## the aqueous cleavage of the Si-P bond of SiF3-PH2 (a cluster model of phosphorus-doped silicon) by HF, 3 further explicit waters, etchant at 1 mol/L, associative path
ωB97M-V/SMD//B3LYP-D4 results
remark: this method missed its lab check
relative Gibbs energy of the pre-reactive complex (25 °C, separated reactants as zero): 34.3 kJ/mol
G(TS1) − ΣG(isolated reactants) at 25 °C (Si–F bond formation and 2 H transfers): 35.5 kJ/mol
G$_{rel}$ of the 1st intermediate (adduct, T = 25 °C, referenced to separated reactants): 6.8 kJ/mol
relative Gibbs energy of TS2 (2 H transfers, 25 °C, separated reactants = 0): 38.3 kJ/mol
second-intermediate free energy referenced to the free reactants (adduct, 25 °C): -20.7 kJ/mol
ΔG(TS3, Si–O formation) vs. separated reactants at 25 °C: -11.6 kJ/mol

## bare ($\bar{1}$11)-oriented monoclinic ZrO$_2$ surface, ordered monolayer of the phosphonic acid C12H24F3O3P (R-PO(OH)2 → RPO3H* + H*, R = 12,12,12-trifluorododecyl, H* on a surface anion)
BEEF-vdW on rev-vdW-DF2 geometries results
remark: this kind of calculation missed its lab check; at one density or more, a proton has passed between the heads, so the equation gives their average form; at one density or more, protons moved, so the layer isn't quite the equation's product
grafting density that minimizes the energy per molecule (candidates 2.25 and 4.51): 2.25 molecules/nm²